Relaxed structures from a DFT study of the reaction Y-O-H* + Ti(OMe)4 → Y-O-Ti(OMe)3* + MeOH (next cycle's ligand exchange; following O-H* + YCp3 → O-Y(C5H5)2* + CpH and then O-Y(C5H5)2* + H2O → O-Y(C5H5)(OH)* + CpH and then O-Y(C5H5)(OH)* + H2O → O-Y(OH)2* + CpH; the grafted Y is bonded to three O and one OH of the surface) on α-cristobalite SiO2(101) with 4.9 single silanols per nm²

They can include metastable forms, forms that only their symmetry keeps from distorting, and reference structures, such as a clean host or a free molecule. Many lattices were held, and may come from another functional. Learned potentials proposed many of the starting structures, and made any amorphous part.

A slab (4 C, 29 H, 70 O, 32 Si, 1 Ti and 1 Y atoms), relaxed in r2SCAN+rVV10 with the first 40 atoms held:
137
Lattice="12.8567 0 0 -2.0524 12.6918 0 0 0 27.5" pbc="T T F"
H 7.08 2.814 6
H 3.353 5.987 6
H -0.375 9.16 6
H 8.755 12.333 6
H 1.73 0.184 6.474
H 10.859 3.357 6.474
H 7.132 6.53 6.474
H 3.405 9.703 6.474
O 5.86 1.102 7.332
O 2.133 4.275 7.332
O 11.262 7.448 7.332
O 7.535 10.621 7.332
Si 6.589 2.542 7.355
Si 2.862 5.715 7.355
Si -0.866 8.888 7.355
Si 8.264 12.061 7.355
Si 2.254 0.294 7.843
O 9.266 0.518 7.774
Si 11.383 3.467 7.843
O 5.539 3.691 7.774
Si 7.656 6.64 7.843
O 1.812 6.864 7.774
Si 3.929 9.813 7.843
O 10.942 10.037 7.774
O 0 2.816 7.898
O 9.129 5.989 7.898
O 5.402 9.162 7.898
O 1.675 12.335 7.898
Si 5.232 0.017 8.345
O 2.383 1.84 8.29
Si 1.505 3.19 8.345
O 11.512 5.013 8.29
Si 10.634 6.363 8.345
O 7.785 8.186 8.29
Si 6.907 9.536 8.345
O 4.058 11.358 8.29
O 7.806 2.577 8.414
O 4.078 5.75 8.414
O 0.351 8.923 8.414
O 9.48 12.096 8.414
Si 9.108 1.722 8.846
Si 5.38 4.894 8.845
O 10.408 2.678 8.866
O 6.679 5.854 8.863
Si 1.65 8.064 8.856
O 2.953 9.019 8.864
Si 10.778 11.236 8.853
O -0.775 12.191 8.866
O 5.278 0.637 9.834
O 1.526 3.788 9.85
O 10.655 7.02 9.817
O 6.893 10.181 9.83
O 8.929 1.146 10.347
O 5.211 4.292 10.327
O 1.452 7.477 10.347
O 10.546 10.659 10.343
Si 4.495 0.447 11.227
O 9.14 5.391 11.206
Si 9.959 6.79 11.247
O 1.654 11.732 11.228
O 0.002 2.182 11.279
Si 0.859 3.563 11.303
O 5.393 8.6 11.301
Si 6.22 9.985 11.282
O 3.557 1.723 11.495
O -0.129 4.81 11.609
O 8.953 8.008 11.578
O 5.24 11.235 11.614
Si 9.378 1.41 11.877
Si 5.64 4.569 11.862
Si 1.909 7.735 11.884
Si 11.043 10.861 11.873
O -0.358 10.223 12.084
O 10.815 0.762 12.212
O 9.507 2.983 12.217
O 7.107 3.952 12.175
O 5.779 6.148 12.159
O 3.368 7.097 12.153
O 2.029 9.303 12.21
O -1.706 12.431 12.244
O 5.615 0.448 12.441
Si 12.381 1.115 12.405
Si 8.655 4.35 12.353
O 11.108 6.768 12.385
Si 4.91 7.492 12.393
O 7.394 9.992 12.399
Si 1.176 10.674 12.397
O 1.964 3.515 12.484
Si -0.401 5.941 12.736
Si 8.711 9.114 12.739
Si 4.977 12.356 12.74
O 8.261 0.706 12.823
Si 3.366 2.724 12.788
O 4.554 3.843 12.795
O 0.84 6.968 12.837
O 9.981 10.108 12.846
O 8.922 5.028 13.818
O 1.395 11.331 13.824
O -0.233 1.741 13.895
O 5.125 8.054 13.899
O 3.367 1.893 14.136
H 9.85 5.025 14.102
O 8.374 8.367 14.15
H 0.678 1.692 14.216
O -0.767 5.225 14.161
H 8.677 7.455 14.245
H 6.037 8.197 14.183
O 4.599 11.768 14.197
H -0.308 4.401 14.362
Y 4.556 0.215 14.838
H 9.473 2.148 14.817
H 7.097 3.242 14.901
H 5.246 11.611 14.997
H 5.371 3.541 15.218
H 7.719 11.96 15.18
H 0.355 11.593 15.487
C 6.282 3.086 15.614
O 6.056 1.693 15.818
C 9.697 2.174 15.889
H 7.535 10.375 15.969
H 10.636 1.636 16.057
C 7.356 11.45 16.082
O 0.556 12.29 16.141
H 9.831 3.22 16.189
O 5.967 11.675 16.268
O 8.66 1.596 16.63
H 6.547 3.573 16.557
O 3.465 12.147 16.759
H 3.687 11.217 16.874
H 7.931 11.814 16.939
Ti 7.202 0.599 16.95
H 0.782 11.848 16.967
O 7.115 0.807 18.738
H 8.601 2.169 19.203
C 7.917 1.462 19.688
H 8.509 0.73 20.251
H 7.279 2.006 20.392

A slab (4 C, 29 H, 70 O, 32 Si, 1 Ti and 1 Y atoms), relaxed in r2SCAN+rVV10 with the first 40 atoms held:
137
Lattice="12.8567 0 0 -2.0524 12.6918 0 0 0 27.5" pbc="T T F"
H 7.08 2.814 6
H 3.353 5.987 6
H -0.375 9.16 6
H 8.755 12.333 6
H 1.73 0.184 6.474
H 10.859 3.357 6.474
H 7.132 6.53 6.474
H 3.405 9.703 6.474
O 5.86 1.102 7.332
O 2.133 4.275 7.332
O 11.262 7.448 7.332
O 7.535 10.621 7.332
Si 6.589 2.542 7.355
Si 2.862 5.715 7.355
Si -0.866 8.888 7.355
Si 8.264 12.061 7.355
Si 2.254 0.294 7.843
O 9.266 0.518 7.774
Si 11.383 3.467 7.843
O 5.539 3.691 7.774
Si 7.656 6.64 7.843
O 1.812 6.864 7.774
Si 3.929 9.813 7.843
O 10.942 10.037 7.774
O 0 2.816 7.898
O 9.129 5.989 7.898
O 5.402 9.162 7.898
O 1.675 12.335 7.898
Si 5.232 0.017 8.345
O 2.383 1.84 8.29
Si 1.505 3.19 8.345
O 11.512 5.013 8.29
Si 10.634 6.363 8.345
O 7.785 8.186 8.29
Si 6.907 9.536 8.345
O 4.058 11.358 8.29
O 7.806 2.577 8.414
O 4.078 5.75 8.414
O 0.351 8.923 8.414
O 9.48 12.096 8.414
Si 5.379 4.896 8.849
Si 9.107 1.72 8.851
O 10.408 2.676 8.867
O 6.682 5.851 8.864
Si 1.649 8.064 8.854
O 2.954 9.018 8.864
Si 10.777 11.236 8.853
O -0.776 12.191 8.866
O 5.282 0.628 9.841
O 1.524 3.787 9.849
O 10.653 7.011 9.821
O 6.92 10.197 9.817
O 5.188 4.338 10.347
O 1.448 7.471 10.342
O 10.542 10.651 10.339
O 8.921 1.147 10.354
Si 4.506 0.431 11.239
O 9.188 5.34 11.219
O 5.429 8.536 11.199
Si 6.229 9.94 11.244
O 1.652 11.723 11.221
O 0.015 2.163 11.277
Si 0.862 3.551 11.303
Si 9.973 6.758 11.256
O 3.581 1.711 11.523
O -0.132 4.792 11.616
O 8.942 7.957 11.591
O 5.199 11.148 11.581
Si 9.365 1.367 11.895
Si 5.632 4.575 11.884
Si 1.906 7.73 11.876
Si 11.037 10.843 11.871
O 7.106 3.962 12.145
O 3.376 7.11 12.139
O -0.361 10.206 12.075
O 10.817 0.742 12.202
O 2.031 9.297 12.203
O 9.468 2.93 12.28
O 5.771 6.146 12.257
O -1.712 12.41 12.25
Si 12.381 1.1 12.406
Si 8.656 4.323 12.37
O 11.125 6.764 12.389
Si 4.916 7.51 12.356
O 7.38 9.952 12.381
Si 1.17 10.666 12.392
O 5.632 0.404 12.455
O 1.978 3.519 12.473
Si -0.391 5.925 12.744
Si 8.703 9.083 12.733
Si 4.968 12.269 12.713
O 8.261 0.598 12.812
Si 3.365 2.717 12.81
O 4.57 3.822 12.823
O 0.856 6.95 12.835
O 9.972 10.077 12.832
O 8.899 5.024 13.828
O 5.14 8.247 13.8
O 1.404 11.309 13.816
O -0.23 1.734 13.888
H 9.816 4.999 14.142
H 6.051 8.236 14.13
H 0.682 1.69 14.21
O 3.317 1.892 14.159
O -0.749 5.22 14.173
O 8.345 8.357 14.151
H 4.662 10.6 14.21
O 4.641 11.568 14.161
H 8.664 7.452 14.266
H -0.315 4.381 14.369
H 6.464 3.201 14.527
H 7.399 11.799 14.823
Y 4.476 0.19 14.868
H 8.004 2.376 14.894
C 7.005 2.615 15.273
O 6.285 1.425 15.555
H 0.261 11.534 15.915
C 7.336 11.657 15.908
H 6.98 10.637 16.106
H 7.11 3.22 16.182
H 8.346 11.758 16.323
O 0.639 12.283 16.397
O 6.489 12.613 16.484
O 3.249 12.062 16.766
Ti 6.831 0.246 17.012
H 1.335 11.913 16.978
O 5.1 11.166 18.345
O 6.829 1.376 18.445
H 8.772 2.123 18.372
H 4.186 10.892 18.494
C 7.861 2.164 18.984
H 7.535 3.208 19.053
H 6.81 11.656 19.315
C 5.828 11.261 19.574
H 8.111 1.821 19.997
H 5.941 10.272 20.025
H 5.336 11.946 20.269

A slab (4 C, 29 H, 70 O, 32 Si, 1 Ti and 1 Y atoms), relaxed in r2SCAN+rVV10 with the first 40 atoms held:
137
Lattice="12.8567 0 0 -2.0524 12.6918 0 0 0 27.5" pbc="T T F"
H 7.08 2.814 6
H 3.353 5.987 6
H -0.375 9.16 6
H 8.755 12.333 6
H 1.73 0.184 6.474
H 10.859 3.357 6.474
H 7.132 6.53 6.474
H 3.405 9.703 6.474
O 5.86 1.102 7.332
O 2.133 4.275 7.332
O 11.262 7.448 7.332
O 7.535 10.621 7.332
Si 6.589 2.542 7.355
Si 2.862 5.715 7.355
Si -0.866 8.888 7.355
Si 8.264 12.061 7.355
Si 2.254 0.294 7.843
O 9.266 0.518 7.774
Si 11.383 3.467 7.843
O 5.539 3.691 7.774
Si 7.656 6.64 7.843
O 1.812 6.864 7.774
Si 3.929 9.813 7.843
O 10.942 10.037 7.774
O 0 2.816 7.898
O 9.129 5.989 7.898
O 5.402 9.162 7.898
O 1.675 12.335 7.898
Si 5.232 0.017 8.345
O 2.383 1.84 8.29
Si 1.505 3.19 8.345
O 11.512 5.013 8.29
Si 10.634 6.363 8.345
O 7.785 8.186 8.29
Si 6.907 9.536 8.345
O 4.058 11.358 8.29
O 7.806 2.577 8.414
O 4.078 5.75 8.414
O 0.351 8.923 8.414
O 9.48 12.096 8.414
Si 9.111 1.722 8.85
Si 5.38 4.893 8.849
O 10.407 2.682 8.864
O 6.678 5.852 8.862
Si 1.651 8.066 8.855
O 2.954 9.02 8.863
Si 10.778 11.235 8.85
O -0.778 12.193 8.865
O 5.273 0.654 9.827
O 1.516 3.812 9.838
O 10.64 7.015 9.821
O 6.885 10.185 9.826
O 5.215 4.291 10.336
O 1.454 7.485 10.347
O 10.554 10.634 10.332
O 8.965 1.147 10.357
Si 4.478 0.466 11.212
O 9.09 5.421 11.221
Si 9.931 6.809 11.248
O 1.629 11.757 11.203
O -0.022 2.228 11.277
Si 0.832 3.611 11.283
O 5.389 8.609 11.304
Si 6.207 10 11.277
O 3.545 1.747 11.483
O -0.149 4.863 11.584
O 8.941 8.043 11.569
O 5.218 11.248 11.595
Si 9.38 1.431 11.896
Si 5.619 4.574 11.877
Si 1.902 7.765 11.883
Si 11.039 10.872 11.859
O -0.362 10.249 12.109
O 9.482 3.01 12.214
O 7.08 3.958 12.233
O 5.751 6.153 12.159
O 3.354 7.122 12.168
O 2.025 9.336 12.193
O -1.717 12.454 12.169
O 10.82 0.82 12.295
O 5.6 0.454 12.424
Si 12.401 1.143 12.405
Si 8.632 4.374 12.374
O 11.075 6.787 12.392
Si 4.9 7.508 12.401
O 7.382 10.026 12.392
Si 1.177 10.708 12.392
O 1.949 3.577 12.453
Si -0.418 5.98 12.726
Si 8.699 9.148 12.733
Si 4.964 12.362 12.731
O 8.249 0.712 12.812
Si 3.323 2.749 12.771
O 4.545 3.83 12.816
O 0.818 7.012 12.829
O 9.97 10.143 12.84
O 8.902 5.052 13.835
O 1.427 11.386 13.803
O -0.085 1.722 13.889
O 5.124 8.068 13.903
H 0.871 1.816 14.039
O 3.214 1.898 14.106
H 9.827 5.046 14.126
O 8.356 8.41 14.145
O -0.766 5.258 14.151
H 6.033 8.222 14.189
O 4.606 11.749 14.188
H 8.685 7.512 14.27
H -0.217 4.511 14.411
H 6.542 2.618 14.467
H 10.322 2.741 14.745
Y 4.582 0.323 14.779
H 5.277 11.818 14.966
H 7.871 12.496 14.991
O 6.232 1.925 15.06
H 0.381 11.743 15.307
H 7.641 10.898 15.749
C 10.108 2.726 15.82
C 7.51 11.977 15.888
H 1.918 0.288 16.101
O 8.842 2.195 16.062
O 6.137 12.25 16.122
O 0.579 12.333 16.067
H 10.174 3.749 16.21
H 10.879 2.115 16.304
Ti 7.385 1.247 16.486
O 5.673 0.163 16.711
H 8.117 12.291 16.744
H 4.206 11.044 17.533
C 3.517 11.874 17.731
H 2.494 11.486 17.776
O 7.289 1.729 18.235
H 8.194 3.539 18.669
H 3.771 12.319 18.699
H 9.182 2.096 19.001
C 8.162 2.501 19.022
H 7.811 2.498 20.059

A slab (4 C, 29 H, 70 O, 32 Si, 1 Ti and 1 Y atoms), relaxed in r2SCAN+rVV10 with the first 40 atoms held:
137
Lattice="12.8567 0 0 -2.0524 12.6918 0 0 0 27.5" pbc="T T F"
H 7.08 2.814 6
H 3.353 5.987 6
H -0.375 9.16 6
H 8.755 12.333 6
H 1.73 0.184 6.474
H 10.859 3.357 6.474
H 7.132 6.53 6.474
H 3.405 9.703 6.474
O 5.86 1.102 7.332
O 2.133 4.275 7.332
O 11.262 7.448 7.332
O 7.535 10.621 7.332
Si 6.589 2.542 7.355
Si 2.862 5.715 7.355
Si -0.866 8.888 7.355
Si 8.264 12.061 7.355
Si 2.254 0.294 7.843
O 9.266 0.518 7.774
Si 11.383 3.467 7.843
O 5.539 3.691 7.774
Si 7.656 6.64 7.843
O 1.812 6.864 7.774
Si 3.929 9.813 7.843
O 10.942 10.037 7.774
O 0 2.816 7.898
O 9.129 5.989 7.898
O 5.402 9.162 7.898
O 1.675 12.335 7.898
Si 5.232 0.017 8.345
O 2.383 1.84 8.29
Si 1.505 3.19 8.345
O 11.512 5.013 8.29
Si 10.634 6.363 8.345
O 7.785 8.186 8.29
Si 6.907 9.536 8.345
O 4.058 11.358 8.29
O 7.806 2.577 8.414
O 4.078 5.75 8.414
O 0.351 8.923 8.414
O 9.48 12.096 8.414
Si 9.11 1.722 8.848
Si 5.38 4.893 8.848
O 10.407 2.68 8.864
O 6.678 5.853 8.862
Si 1.65 8.065 8.855
O 2.954 9.02 8.863
Si 10.778 11.236 8.852
O -0.777 12.193 8.865
O 5.276 0.647 9.829
O 1.519 3.806 9.84
O 10.645 7.014 9.82
O 6.888 10.184 9.827
O 5.216 4.291 10.335
O 1.453 7.483 10.346
O 10.556 10.642 10.337
O 8.948 1.153 10.354
Si 4.479 0.464 11.214
O 9.1 5.412 11.217
Si 9.939 6.802 11.247
O 1.626 11.757 11.207
O -0.017 2.22 11.279
Si 0.842 3.6 11.289
O 5.388 8.606 11.3
Si 6.209 9.995 11.277
O 3.551 1.749 11.476
O -0.139 4.853 11.588
O 8.945 8.034 11.569
O 5.22 11.242 11.596
Si 9.375 1.428 11.891
Si 5.622 4.573 11.875
Si 1.901 7.761 11.882
Si 11.039 10.874 11.867
O -0.363 10.247 12.115
O 9.485 3.004 12.225
O 7.085 3.958 12.228
O 5.755 6.153 12.159
O 3.355 7.119 12.167
O 2.024 9.332 12.193
O -1.714 12.452 12.192
O 10.815 0.806 12.26
O 5.599 0.445 12.428
Si 12.392 1.139 12.406
Si 8.636 4.371 12.373
O 11.081 6.778 12.392
Si 4.901 7.505 12.399
O 7.382 10.014 12.395
Si 1.177 10.705 12.393
O 1.959 3.568 12.458
Si -0.412 5.97 12.729
Si 8.701 9.138 12.732
Si 4.964 12.358 12.729
O 8.248 0.708 12.812
Si 3.334 2.741 12.773
O 4.551 3.831 12.816
O 0.819 7.009 12.831
O 9.969 10.136 12.842
O 8.904 5.059 13.83
O 1.433 11.374 13.809
O -0.152 1.734 13.893
O 5.125 8.067 13.9
O 3.261 1.884 14.104
H 9.83 5.053 14.121
O 8.364 8.393 14.144
H 0.777 1.687 14.166
O -0.756 5.245 14.153
H 8.668 7.482 14.245
H 6.036 8.222 14.181
O 4.614 11.744 14.189
H -0.239 4.464 14.381
H 6.509 2.625 14.484
Y 4.585 0.314 14.797
H 10.372 2.774 14.766
H 5.298 11.816 14.949
H 7.908 12.528 14.939
O 6.236 1.916 15.075
H 0.526 11.541 15.387
H 7.71 10.934 15.714
C 10.122 2.781 15.832
C 7.566 12.012 15.845
O 8.859 2.224 16.044
O 0.664 12.199 16.106
O 6.192 12.268 16.094
H 10.147 3.814 16.199
H 10.889 2.201 16.359
Ti 7.425 1.25 16.469
O 5.721 0.131 16.726
H 8.179 12.344 16.689
H 0.654 11.733 16.947
H 4.322 10.991 17.446
C 3.659 11.821 17.722
H 2.647 11.418 17.86
O 7.344 1.708 18.23
H 8.265 3.514 18.648
H 3.995 12.237 18.678
H 9.244 2.067 18.983
C 8.227 2.478 19.007
H 7.882 2.484 20.046

A slab (4 C, 29 H, 70 O, 32 Si, 1 Ti and 1 Y atoms), relaxed in r2SCAN+rVV10 with the first 40 atoms held:
137
Lattice="12.8567 0 0 -2.0524 12.6918 0 0 0 27.5" pbc="T T F"
H 7.08 2.814 6
H 3.353 5.987 6
H -0.375 9.16 6
H 8.755 12.333 6
H 1.73 0.184 6.474
H 10.859 3.357 6.474
H 7.132 6.53 6.474
H 3.405 9.703 6.474
O 5.86 1.102 7.332
O 2.133 4.275 7.332
O 11.262 7.448 7.332
O 7.535 10.621 7.332
Si 6.589 2.542 7.355
Si 2.862 5.715 7.355
Si -0.866 8.888 7.355
Si 8.264 12.061 7.355
Si 2.254 0.294 7.843
O 9.266 0.518 7.774
Si 11.383 3.467 7.843
O 5.539 3.691 7.774
Si 7.656 6.64 7.843
O 1.812 6.864 7.774
Si 3.929 9.813 7.843
O 10.942 10.037 7.774
O 0 2.816 7.898
O 9.129 5.989 7.898
O 5.402 9.162 7.898
O 1.675 12.335 7.898
Si 5.232 0.017 8.345
O 2.383 1.84 8.29
Si 1.505 3.19 8.345
O 11.512 5.013 8.29
Si 10.634 6.363 8.345
O 7.785 8.186 8.29
Si 6.907 9.536 8.345
O 4.058 11.358 8.29
O 7.806 2.577 8.414
O 4.078 5.75 8.414
O 0.351 8.923 8.414
O 9.48 12.096 8.414
Si 9.108 1.721 8.849
Si 5.38 4.894 8.845
O 10.408 2.678 8.866
O 6.679 5.853 8.862
Si 1.65 8.064 8.856
O 2.954 9.019 8.864
Si 10.777 11.236 8.853
O -0.776 12.191 8.866
O 5.278 0.637 9.834
O 1.526 3.79 9.849
O 10.659 7.024 9.815
O 6.893 10.181 9.829
O 5.206 4.294 10.327
O 1.454 7.476 10.347
O 10.541 10.656 10.341
O 8.933 1.148 10.353
Si 4.494 0.45 11.227
O 9.146 5.392 11.197
Si 9.963 6.792 11.243
O 1.653 11.736 11.229
O 0.005 2.184 11.279
Si 0.86 3.566 11.302
O 5.389 8.603 11.299
Si 6.219 9.987 11.281
O 3.557 1.727 11.494
O -0.128 4.813 11.609
O 8.953 8.008 11.573
O 5.242 11.239 11.61
Si 9.378 1.412 11.886
Si 5.638 4.572 11.859
Si 1.909 7.737 11.883
Si 11.04 10.858 11.87
O -0.36 10.22 12.074
O 10.817 0.768 12.223
O 9.505 2.986 12.221
O 7.109 3.959 12.162
O 5.778 6.151 12.158
O 3.367 7.101 12.158
O 2.028 9.306 12.206
O -1.708 12.429 12.238
Si 8.656 4.356 12.345
O 5.615 0.453 12.44
Si 12.385 1.116 12.406
O 11.108 6.771 12.384
Si 4.91 7.496 12.394
O 7.392 9.99 12.399
Si 1.172 10.674 12.393
O 1.968 3.522 12.482
Si -0.401 5.943 12.736
Si 8.711 9.111 12.736
Si 4.974 12.356 12.74
O 8.26 0.704 12.829
Si 3.367 2.728 12.787
O 4.559 3.843 12.797
O 0.84 6.971 12.837
O 9.979 10.107 12.845
O 8.916 5.04 13.81
O 1.382 11.327 13.823
O -0.216 1.738 13.894
O 5.13 8.059 13.898
O 3.359 1.893 14.134
H 9.844 5.045 14.097
O 8.375 8.36 14.145
H 0.698 1.693 14.209
O -0.769 5.228 14.161
H 8.672 7.444 14.233
H 6.044 8.197 14.18
O 4.582 11.758 14.189
H -0.308 4.407 14.367
H 7.034 3.095 14.669
Y 4.538 0.208 14.837
H 9.384 2.649 14.973
H 5.213 11.534 14.987
H 7.655 11.634 15.137
H 5.426 3.54 15.28
H 10.404 1.243 15.354
C 6.356 3.02 15.524
H 0.333 11.588 15.507
O 6.065 1.654 15.808
C 9.761 2.017 15.785
H 7.431 10.158 16.101
C 7.289 11.243 16.096
O 0.544 12.291 16.15
O 5.911 11.535 16.269
H 6.826 3.503 16.386
O 8.697 1.447 16.493
H 10.367 2.636 16.458
O 3.443 12.124 16.757
Ti 7.221 0.52 16.894
H 3.653 11.191 16.874
H 7.891 11.682 16.899
H 0.789 11.857 16.975
O 7.197 0.761 18.681
H 8.154 2.495 19.282
H 9.088 0.997 19.493
C 8.084 1.433 19.543
H 7.716 1.348 20.57

A slab (4 C, 29 H, 70 O, 32 Si, 1 Ti and 1 Y atoms), relaxed in r2SCAN+rVV10 with the first 40 atoms held:
137
Lattice="12.8567 0 0 -2.0524 12.6918 0 0 0 27.5" pbc="T T F"
H 7.08 2.814 6
H 3.353 5.987 6
H -0.375 9.16 6
H 8.755 12.333 6
H 1.73 0.184 6.474
H 10.859 3.357 6.474
H 7.132 6.53 6.474
H 3.405 9.703 6.474
O 5.86 1.102 7.332
O 2.133 4.275 7.332
O 11.262 7.448 7.332
O 7.535 10.621 7.332
Si 6.589 2.542 7.355
Si 2.862 5.715 7.355
Si -0.866 8.888 7.355
Si 8.264 12.061 7.355
Si 2.254 0.294 7.843
O 9.266 0.518 7.774
Si 11.383 3.467 7.843
O 5.539 3.691 7.774
Si 7.656 6.64 7.843
O 1.812 6.864 7.774
Si 3.929 9.813 7.843
O 10.942 10.037 7.774
O 0 2.816 7.898
O 9.129 5.989 7.898
O 5.402 9.162 7.898
O 1.675 12.335 7.898
Si 5.232 0.017 8.345
O 2.383 1.84 8.29
Si 1.505 3.19 8.345
O 11.512 5.013 8.29
Si 10.634 6.363 8.345
O 7.785 8.186 8.29
Si 6.907 9.536 8.345
O 4.058 11.358 8.29
O 7.806 2.577 8.414
O 4.078 5.75 8.414
O 0.351 8.923 8.414
O 9.48 12.096 8.414
Si 9.109 1.722 8.848
Si 5.38 4.893 8.848
O 10.408 2.679 8.866
O 6.679 5.853 8.863
Si 1.65 8.065 8.858
O 2.954 9.019 8.864
Si 10.778 11.236 8.853
O -0.777 12.194 8.866
O 5.267 0.642 9.834
O 1.526 3.805 9.841
O 10.646 7.021 9.817
O 6.9 10.177 9.828
O 5.215 4.29 10.333
O 10.555 10.652 10.342
O 8.935 1.155 10.355
O 1.453 7.488 10.352
Si 4.48 0.455 11.225
O 9.109 5.414 11.21
Si 9.939 6.809 11.243
O 1.632 11.747 11.231
O -0.021 2.214 11.261
Si 0.839 3.593 11.284
O 5.368 8.62 11.301
Si 6.205 9.999 11.27
O 3.549 1.737 11.499
O -0.148 4.842 11.58
O 8.941 8.037 11.569
O 5.232 11.265 11.555
Si 9.364 1.429 11.89
Si 5.624 4.581 11.871
Si 1.893 7.756 11.894
Si 11.033 10.879 11.875
O 5.752 6.163 12.148
O -0.371 10.25 12.121
O 10.804 0.799 12.248
O 9.482 3.004 12.222
O 7.088 3.973 12.221
O 3.349 7.12 12.18
O 2.008 9.323 12.221
O -1.722 12.458 12.206
O 5.607 0.456 12.436
Si 12.377 1.143 12.392
Si 8.639 4.375 12.365
O 11.083 6.784 12.386
Si 4.895 7.512 12.399
O 7.367 10.012 12.399
Si 1.166 10.7 12.422
O 1.949 3.554 12.462
Si -0.421 5.957 12.723
Si 8.692 9.141 12.732
Si 4.968 12.353 12.712
O 8.247 0.71 12.825
Si 3.337 2.75 12.777
O 4.545 3.846 12.81
O 0.817 6.985 12.837
O 9.954 10.144 12.841
O 8.925 5.062 13.823
O 1.421 11.374 13.832
O -0.184 1.77 13.873
O 5.135 8.066 13.902
H 0.746 1.716 14.139
O 3.279 1.918 14.128
H 9.865 5.103 14.067
O -0.786 5.213 14.134
O 8.351 8.392 14.141
O 4.601 11.691 14.141
H 6.051 8.216 14.172
H -0.358 4.365 14.299
H 8.683 7.493 14.255
Y 4.577 0.213 14.805
H 5.27 11.606 14.912
H 7.766 11.947 14.863
H 6.597 2.477 15.044
H 10.308 1.802 15.106
O 6.224 1.702 15.476
H 9.605 3.377 15.554
C 9.895 2.391 15.932
H 7.689 10.505 15.903
C 7.499 11.582 15.864
H 2.86 1.757 15.971
O 6.127 11.823 16.137
O 3.051 0.968 16.517
O 8.787 1.754 16.497
H 8.138 12.083 16.597
H 10.68 2.521 16.687
O 3.58 12.338 16.714
Ti 7.351 0.718 16.766
H 4.05 10.325 16.92
H 3.501 1.259 17.318
H 2.413 10.793 17.444
C 3.462 11.109 17.411
H 3.824 11.226 18.439
O 7.231 0.879 18.571
H 8.87 2.036 19.08
C 8.133 1.363 19.534
H 8.663 0.53 20.011
H 7.583 1.91 20.308

A slab (17 H, 66 O, 32 Si and 1 Y atoms), relaxed in r2SCAN+rVV10 with the first 40 atoms held:
116
Lattice="12.8567 0 0 -2.0524 12.6918 0 0 0 27.5" pbc="T T F"
H 7.08 2.814 6
H 3.353 5.987 6
H -0.375 9.16 6
H 8.755 12.333 6
H 1.73 0.184 6.474
H 10.859 3.357 6.474
H 7.132 6.53 6.474
H 3.405 9.703 6.474
O 5.86 1.102 7.332
O 2.133 4.275 7.332
O 11.262 7.448 7.332
O 7.535 10.621 7.332
Si 6.589 2.542 7.355
Si 2.862 5.715 7.355
Si -0.866 8.888 7.355
Si 8.264 12.061 7.355
Si 2.254 0.294 7.843
O 9.266 0.518 7.774
Si 11.383 3.467 7.843
O 5.539 3.691 7.774
Si 7.656 6.64 7.843
O 1.812 6.864 7.774
Si 3.929 9.813 7.843
O 10.942 10.037 7.774
O 0 2.816 7.898
O 9.129 5.989 7.898
O 5.402 9.162 7.898
O 1.675 12.335 7.898
Si 5.232 0.017 8.345
O 2.383 1.84 8.29
Si 1.505 3.19 8.345
O 11.512 5.013 8.29
Si 10.634 6.363 8.345
O 7.785 8.186 8.29
Si 6.907 9.536 8.345
O 4.058 11.358 8.29
O 7.806 2.577 8.414
O 4.078 5.75 8.414
O 0.351 8.923 8.414
O 9.48 12.096 8.414
Si 9.108 1.722 8.846
Si 5.381 4.894 8.847
O 10.409 2.677 8.866
O 6.679 5.855 8.862
Si 1.65 8.062 8.854
O 2.952 9.021 8.864
Si 10.777 11.236 8.852
O -0.775 12.19 8.867
O 5.282 0.629 9.839
O 1.527 3.788 9.849
O 10.664 7.018 9.817
O 6.876 10.196 9.828
O 8.926 1.144 10.345
O 5.218 4.295 10.33
O 1.464 7.451 10.335
O 10.535 10.656 10.339
Si 4.498 0.445 11.232
O 9.173 5.368 11.207
Si 9.979 6.773 11.249
O 1.654 11.734 11.24
O 0.043 2.163 11.293
Si 0.874 3.559 11.309
O 5.41 8.577 11.273
Si 6.23 9.965 11.288
O 3.571 1.725 11.506
O -0.126 4.795 11.62
O 8.961 7.983 11.576
O 5.23 11.183 11.698
Si 9.405 1.4 11.869
Si 5.671 4.561 11.861
Si 1.931 7.712 11.868
Si 11.052 10.837 11.864
O -0.349 10.186 12.039
O 3.393 7.082 12.145
O 10.84 0.737 12.169
O 9.538 2.965 12.223
O 7.137 3.936 12.154
O 5.813 6.14 12.165
O 2.054 9.286 12.164
O -1.682 12.402 12.253
O 5.619 0.436 12.449
Si 12.402 1.089 12.407
Si 8.684 4.331 12.358
O 11.13 6.768 12.384
Si 4.935 7.479 12.38
O 7.413 9.971 12.393
Si 1.179 10.636 12.375
O 1.996 3.541 12.475
Si -0.384 5.935 12.743
Si 8.727 9.088 12.737
Si 4.983 12.375 12.746
O 8.285 0.688 12.812
Si 3.387 2.743 12.789
O 4.593 3.838 12.804
O 0.866 6.955 12.829
O 10.001 10.077 12.842
O 8.938 5.015 13.819
O 1.379 11.237 13.826
O -0.241 1.705 13.899
O 5.171 8.078 13.871
O 3.374 1.917 14.14
H 9.854 4.983 14.134
O 8.374 8.348 14.147
O -0.746 5.243 14.176
H 6.089 8.095 14.175
H 0.635 1.587 14.287
H 8.719 7.455 14.274
O 4.583 11.899 14.273
H -0.26 4.447 14.418
Y 4.369 0.164 14.868
H 5.194 11.448 14.862
H 0.035 11.533 15.49
O 0.213 12.355 15.972
O 5.021 0.074 16.809
H 0.461 12.112 16.873
H 5.406 0.132 17.68
